DFT results

| crystal | case | functional | remark | result |
|---|---|---|---|---|
| isolated Be⁰–Rb⁰ atom pair | lowest state found, referenced to the free atoms | scalar-relativistic MP2 | not checked against measurements | pair interaction energy at an interatomic distance of 0.8 Å 94.95 eV; pair interaction energy at an interatomic distance of 0.9 Å 64.74 eV; pair interaction energy at an interatomic distance of 1 Å 44.32 eV; pair interaction energy at an interatomic distance of 1.1 Å 30.53 eV; pair interaction energy at an interatomic distance of 1.2 Å 21.34 eV; pair interaction energy at an interatomic distance of 1.3 Å 15.23 eV |
| isolated Y⁰–La⁰ atom pair | lowest state found, referenced to the free atoms | scalar-relativistic PBE0 | not checked against measurements | pair interaction energy at an interatomic distance of 1.4 Å 55.52 eV; pair interaction energy at an interatomic distance of 1.5 Å 37.02 eV; pair interaction energy at an interatomic distance of 1.6 Å 24.49 eV; pair interaction energy at an interatomic distance of 1.8 Å 10.02 eV; pair interaction energy at an interatomic distance of 2 Å 2.930 eV; pair interaction energy at an interatomic distance of 2.2 Å -0.237 eV |
| isolated In⁰–Ta⁰ atom pair | lowest state found, referenced to the free atoms | scalar-relativistic Hartree-Fock | not checked against measurements | pair interaction energy at an interatomic distance of 0.9 Å 431.5 eV; pair interaction energy at an interatomic distance of 1 Å 271.7 eV |
| isolated Ar⁰–Pb⁰ atom pair | lowest state found, referenced to the free atoms | scalar-relativistic ωB97M-V | not checked against measurements | pair interaction energy at an interatomic distance of 0.3 Å 8550.6 eV; pair interaction energy at an interatomic distance of 0.35 Å 5775.3 eV; pair interaction energy at an interatomic distance of 0.4 Å 4012.4 eV; pair interaction energy at an interatomic distance of 0.45 Å 2857.8 eV; pair interaction energy at an interatomic distance of 0.5 Å 2090.3 eV; pair interaction energy at an interatomic distance of 0.6 Å 1198.2 eV |
| an isolated pair of neutral Cl and Rb atoms | lowest electronic state found, relative to the separate atoms | scalar-relativistic LDA | not checked against measurements | pair interaction energy at an interatomic distance of 0.2 Å 11491.1 eV; pair interaction energy at an interatomic distance of 0.25 Å 7032.1 eV; pair interaction energy at an interatomic distance of 0.3 Å 4580.5 eV; pair interaction energy at an interatomic distance of 0.35 Å 3159.1 eV; pair interaction energy at an interatomic distance of 0.4 Å 2280.4 eV; pair interaction energy at an interatomic distance of 0.45 Å 1666.9 eV |
| isolated He⁰–Be⁰ atom pair | lowest state found, referenced to the free atoms | scalar-relativistic LDA | not checked against measurements | pair interaction energy at an interatomic distance of 0.05 Å 1803.3 eV; pair interaction energy at an interatomic distance of 0.07 Å 1174.8 eV; pair interaction energy at an interatomic distance of 0.1 Å 724.9 eV; pair interaction energy at an interatomic distance of 0.125 Å 528.0 eV; pair interaction energy at an interatomic distance of 0.15 Å 403.6 eV; pair interaction energy at an interatomic distance of 0.2 Å 259.6 eV |
| isolated Sr⁰–Os⁰ atom pair | lowest state found, referenced to the free atoms | scalar-relativistic LDA | not checked against measurements; lacks spin-orbit coupling, which matters here | pair interaction energy at an interatomic distance of 1.8 Å 1.328 eV; pair interaction energy at an interatomic distance of 2 Å -1.577 eV; pair interaction energy at an interatomic distance of 2.2 Å -2.512 eV |
| isolated Al⁰–Xe⁰ atom pair | lowest state found, referenced to the free atoms | scalar-relativistic LDA | not checked against measurements | pair interaction energy at an interatomic distance of 0.6 Å 781.7 eV; pair interaction energy at an interatomic distance of 0.7 Å 480.4 eV; pair interaction energy at an interatomic distance of 0.8 Å 299.3 eV; pair interaction energy at an interatomic distance of 0.9 Å 193.9 eV; pair interaction energy at an interatomic distance of 1 Å 131.3 eV; pair interaction energy at an interatomic distance of 1.1 Å 92.10 eV |
| an isolated pair of neutral Si and La atoms | lowest electronic state found, relative to the separate atoms | scalar-relativistic Hartree-Fock | not checked against measurements | pair interaction energy at an interatomic distance of 0.25 Å 8273.3 eV; pair interaction energy at an interatomic distance of 0.3 Å 5502.8 eV; pair interaction energy at an interatomic distance of 0.35 Å 3740.5 eV; pair interaction energy at an interatomic distance of 0.4 Å 2612.7 eV; pair interaction energy at an interatomic distance of 0.45 Å 1891.6 eV; pair interaction energy at an interatomic distance of 0.5 Å 1415.0 eV |
| isolated Ar⁰–Bi⁰ atom pair | lowest state found, referenced to the free atoms | scalar-relativistic MP2 | not checked against measurements | pair interaction energy at an interatomic distance of 0.9 Å 290.6 eV |
| isolated Al⁰–Cr⁰ atom pair | lowest state found, referenced to the free atoms | scalar-relativistic r2SCAN | not checked against measurements | pair interaction energy at an interatomic distance of 0.45 Å 893.5 eV; pair interaction energy at an interatomic distance of 0.5 Å 659.6 eV; pair interaction energy at an interatomic distance of 0.6 Å 388.5 eV; pair interaction energy at an interatomic distance of 0.7 Å 247.8 eV; pair interaction energy at an interatomic distance of 0.8 Å 162.2 eV; pair interaction energy at an interatomic distance of 0.9 Å 103.9 eV |
| isolated N⁰–Cr⁰ atom pair | lowest state found, referenced to the free atoms | scalar-relativistic Hartree-Fock | not checked against measurements | pair interaction energy at an interatomic distance of 1.4 Å 2.904 eV |
| an isolated pair of neutral Be and Na atoms | lowest electronic state found, relative to the separate atoms | scalar-relativistic r2SCAN | not checked against measurements | pair interaction energy at an interatomic distance of 2 Å 0.895 eV; pair interaction energy at an interatomic distance of 2.2 Å 0.199 eV; pair interaction energy at an interatomic distance of 2.4 Å -0.190 eV; pair interaction energy at an interatomic distance of 2.6 Å -0.380 eV |
| isolated Cu⁰–Mo⁰ atom pair | lowest state found, referenced to the free atoms | scalar-relativistic CCSD(T) | not checked against measurements; less sure, as one determinant describes the pair poorly | pair interaction energy at an interatomic distance of 1 Å 118.9 eV; pair interaction energy at an interatomic distance of 1.1 Å 74.55 eV; pair interaction energy at an interatomic distance of 1.2 Å 47.05 eV; pair interaction energy at an interatomic distance of 1.3 Å 29.90 eV; pair interaction energy at an interatomic distance of 1.5 Å 11.80 eV; pair interaction energy at an interatomic distance of 1.6 Å 7.148 eV |
| isolated Li⁰–Ar⁰ atom pair | lowest state found, referenced to the free atoms | scalar-relativistic LDA | not checked against measurements | pair interaction energy at an interatomic distance of 0.05 Å 11047.8 eV; pair interaction energy at an interatomic distance of 0.07 Å 7054.4 eV; pair interaction energy at an interatomic distance of 0.1 Å 4205.4 eV; pair interaction energy at an interatomic distance of 0.125 Å 2970.0 eV; pair interaction energy at an interatomic distance of 0.15 Å 2208.2 eV; pair interaction energy at an interatomic distance of 0.2 Å 1357.1 eV |
| an isolated pair of neutral Al and Ar atoms | lowest electronic state found, relative to the separate atoms | scalar-relativistic MP2 | not checked against measurements | pair interaction energy at an interatomic distance of 1.6 Å 7.647 eV; pair interaction energy at an interatomic distance of 1.8 Å 3.832 eV; pair interaction energy at an interatomic distance of 2 Å 2.042 eV; pair interaction energy at an interatomic distance of 2.2 Å 1.132 eV; pair interaction energy at an interatomic distance of 2.4 Å 0.632 eV; pair interaction energy at an interatomic distance of 2.6 Å 0.342 eV |
| an isolated pair of neutral B and Sr atoms | lowest electronic state found, relative to the separate atoms | scalar-relativistic PBE0 | not checked against measurements | pair interaction energy at an interatomic distance of 1.5 Å 5.818 eV; pair interaction energy at an interatomic distance of 1.6 Å 3.994 eV; pair interaction energy at an interatomic distance of 1.8 Å 1.657 eV; pair interaction energy at an interatomic distance of 2 Å -0.008 eV; pair interaction energy at an interatomic distance of 2.2 Å -0.810 eV |
| isolated S⁰–Re⁰ atom pair | lowest state found, referenced to the free atoms | scalar-relativistic LDA | not checked against measurements | pair interaction energy at an interatomic distance of 0.25 Å 11029.9 eV; pair interaction energy at an interatomic distance of 0.3 Å 7025.5 eV; pair interaction energy at an interatomic distance of 0.35 Å 4698.9 eV; pair interaction energy at an interatomic distance of 0.4 Å 3254.1 eV; pair interaction energy at an interatomic distance of 0.45 Å 2295.6 eV; pair interaction energy at an interatomic distance of 0.5 Å 1647.1 eV |
| isolated Br⁰–Ba⁰ atom pair | lowest state found, referenced to the free atoms | scalar-relativistic r2SCAN | not checked against measurements | pair interaction energy at an interatomic distance of 0.7 Å 953.1 eV; pair interaction energy at an interatomic distance of 0.8 Å 578.3 eV; pair interaction energy at an interatomic distance of 0.9 Å 367.5 eV; pair interaction energy at an interatomic distance of 1 Å 244.6 eV; pair interaction energy at an interatomic distance of 1.1 Å 167.6 eV; pair interaction energy at an interatomic distance of 1.2 Å 116.0 eV |
| isolated Ar⁰–As⁰ atom pair | lowest state found, referenced to the free atoms | scalar-relativistic ωB97M-V | not checked against measurements | pair interaction energy at an interatomic distance of 0.5 Å 1156.2 eV; pair interaction energy at an interatomic distance of 0.6 Å 633.4 eV; pair interaction energy at an interatomic distance of 0.7 Å 378.7 eV; pair interaction energy at an interatomic distance of 0.8 Å 243.5 eV; pair interaction energy at an interatomic distance of 0.9 Å 162.5 eV; pair interaction energy at an interatomic distance of 1 Å 109.6 eV |
| isolated Br⁰–Mo⁰ atom pair | lowest state found, referenced to the free atoms | scalar-relativistic MP2 | not checked against measurements | pair interaction energy at an interatomic distance of 1.6 Å 11.59 eV; pair interaction energy at an interatomic distance of 1.8 Å 2.537 eV; pair interaction energy at an interatomic distance of 2 Å -1.473 eV; pair interaction energy at an interatomic distance of 2.2 Å -3.021 eV |
| an isolated pair of neutral Si and Tc atoms | lowest electronic state found, relative to the separate atoms | scalar-relativistic LDA | not checked against measurements | pair interaction energy at an interatomic distance of 1.1 Å 59.43 eV; pair interaction energy at an interatomic distance of 1.2 Å 36.17 eV; pair interaction energy at an interatomic distance of 1.3 Å 21.08 eV; pair interaction energy at an interatomic distance of 1.4 Å 11.60 eV; pair interaction energy at an interatomic distance of 1.5 Å 5.201 eV; pair interaction energy at an interatomic distance of 1.6 Å 0.897 eV |
| an isolated pair of neutral As and Kr atoms | lowest electronic state found, relative to the separate atoms | scalar-relativistic PBE0 | not checked against measurements | pair interaction energy at an interatomic distance of 0.3 Å 7699.5 eV; pair interaction energy at an interatomic distance of 0.35 Å 5166.4 eV; pair interaction energy at an interatomic distance of 0.4 Å 3614.7 eV; pair interaction energy at an interatomic distance of 0.45 Å 2576.3 eV; pair interaction energy at an interatomic distance of 0.5 Å 1889.6 eV; pair interaction energy at an interatomic distance of 0.6 Å 1078.0 eV |
| isolated Ti⁰–Nb⁰ atom pair | lowest state found, referenced to the free atoms | scalar-relativistic CCSD(T) | not checked against measurements; less sure, as one determinant describes the pair poorly | pair interaction energy at an interatomic distance of 0.8 Å 304.2 eV; pair interaction energy at an interatomic distance of 1.8 Å -1.964 eV; pair interaction energy at an interatomic distance of 2 Å -2.825 eV |
| isolated Se⁰–Te⁰ atom pair | lowest state found, referenced to the free atoms | scalar-relativistic CCSD(T) | not checked against measurements | pair interaction energy at an interatomic distance of 1.3 Å 59.44 eV; pair interaction energy at an interatomic distance of 1.4 Å 39.04 eV; pair interaction energy at an interatomic distance of 1.5 Å 24.90 eV; pair interaction energy at an interatomic distance of 1.6 Å 15.11 eV; pair interaction energy at an interatomic distance of 1.8 Å 3.885 eV; pair interaction energy at an interatomic distance of 2 Å -0.986 eV |
| isolated Ru⁰–Re⁰ atom pair | lowest state found, referenced to the free atoms | scalar-relativistic LDA | not checked against measurements | pair interaction energy at an interatomic distance of 0.35 Å 10914.4 eV; pair interaction energy at an interatomic distance of 0.4 Å 7468.9 eV; pair interaction energy at an interatomic distance of 0.45 Å 5184.8 eV; pair interaction energy at an interatomic distance of 0.5 Å 3652.9 eV; pair interaction energy at an interatomic distance of 0.6 Å 1954.2 eV; pair interaction energy at an interatomic distance of 0.7 Å 1114.2 eV |
| isolated P⁰–Rh⁰ atom pair | lowest state found, referenced to the free atoms | scalar-relativistic PBE0 | not checked against measurements | pair interaction energy at an interatomic distance of 1.8 Å -2.158 eV; pair interaction energy at an interatomic distance of 2 Å -2.777 eV |
| isolated Li⁰–Sc⁰ atom pair | lowest state found, referenced to the free atoms | scalar-relativistic Hartree-Fock | not checked against measurements | pair interaction energy at an interatomic distance of 0.07 Å 8116.4 eV; pair interaction energy at an interatomic distance of 0.1 Å 4823.3 eV; pair interaction energy at an interatomic distance of 0.125 Å 3409.5 eV; pair interaction energy at an interatomic distance of 0.15 Å 2539.8 eV; pair interaction energy at an interatomic distance of 0.2 Å 1553.4 eV; pair interaction energy at an interatomic distance of 0.25 Å 1015.2 eV |
| an isolated pair of neutral Mg and Al atoms | lowest electronic state found, relative to the separate atoms | scalar-relativistic CCSD(T) | not checked against measurements | pair interaction energy at an interatomic distance of 0.8 Å 100.6 eV; pair interaction energy at an interatomic distance of 0.9 Å 64.08 eV; pair interaction energy at an interatomic distance of 1 Å 43.02 eV; pair interaction energy at an interatomic distance of 1.1 Å 30.30 eV; pair interaction energy at an interatomic distance of 1.2 Å 22.19 eV; pair interaction energy at an interatomic distance of 1.3 Å 16.67 eV |
| isolated C⁰–Y⁰ atom pair | lowest state found, referenced to the free atoms | scalar-relativistic LDA | not checked against measurements | pair interaction energy at an interatomic distance of 0.9 Å 62.10 eV; pair interaction energy at an interatomic distance of 1 Å 35.43 eV; pair interaction energy at an interatomic distance of 1.1 Å 19.38 eV; pair interaction energy at an interatomic distance of 1.2 Å 9.690 eV; pair interaction energy at an interatomic distance of 1.3 Å 3.824 eV; pair interaction energy at an interatomic distance of 1.4 Å 0.200 eV |
| isolated P⁰–Bi⁰ atom pair | lowest state found, referenced to the free atoms | scalar-relativistic Hartree-Fock | not checked against measurements | pair interaction energy at an interatomic distance of 0.3 Å 7397.3 eV; pair interaction energy at an interatomic distance of 0.35 Å 5012.3 eV; pair interaction energy at an interatomic distance of 0.4 Å 3505.7 eV; pair interaction energy at an interatomic distance of 0.45 Å 2506.8 eV; pair interaction energy at an interatomic distance of 0.5 Å 1836.0 eV; pair interaction energy at an interatomic distance of 0.6 Å 1052.0 eV |
| an isolated pair of neutral Li and Tc atoms | lowest electronic state found, relative to the separate atoms | scalar-relativistic PBE0 | not checked against measurements | pair interaction energy at an interatomic distance of 0.1 Å 8804.5 eV; pair interaction energy at an interatomic distance of 0.125 Å 6072.3 eV; pair interaction energy at an interatomic distance of 0.15 Å 4392.6 eV; pair interaction energy at an interatomic distance of 0.2 Å 2566.5 eV; pair interaction energy at an interatomic distance of 0.25 Å 1667.0 eV; pair interaction energy at an interatomic distance of 0.3 Å 1142.4 eV |